Computed values

Q: What does HSE give for BaV2O2F8 (P-1)?
A: The computed energy band gap is 5.61 eV.